Calculated properties

An In atom (bonded to 5 O; to 6 O without the defect; 2.06 Å from the defect) at an O vacancy (charge 0; the missing O was bonded to 2 In and 2 Zn; nearest metals Zn at 1.7 Å, In at 1.8 Å, In at 2.1 Å, Zn at 2.3 Å and Zn at 3.0 Å) in amorphous InZnO_x (In/Zn = 1/1) was studied in r2SCAN meta-GGA (remark: not checked against measurements; a learned potential made the glass; with the core hole its sign may differ), where its initial-state In 1s binding-energy shift (relative to its element's mean in the defect-free film) equals -0.01 eV and its initial-state In 1s binding-energy shift (relative to the same atom without the defect) equals 0.39 eV.
An In atom (with a share of the trapped electrons; neighbours O at 2.13, 2.24, 2.32 and 2.38 Å; nearest metal In at 2.84 Å; 3.28 Å from the defect) at interstitial H (charge -1; as a hydroxyl; nearest metals In at 2.7 Å, Zn at 2.7 Å, Ga at 2.8 Å, Zn at 2.8 Å and Zn at 3.3 Å) in In-Ga-Zn oxide (amorphous, 5:1:6 metal atomic ratio) was studied in r2SCAN meta-GGA (remark: not checked against measurements; a learned potential made the glass; it may ionize in a larger cell; metals trap two of the electrons, and in HSE06 such forms are almost never as stable as charge +1; without the cell's charged background, about 0.2 eV higher per unit of positive charge; with the core hole its sign may differ), where its initial-state In 1s binding-energy shift (relative to its element's mean in the defect-free film) equals 0.20 eV and its initial-state In 1s binding-energy shift (relative to the same atom without the defect) equals 0.14 eV.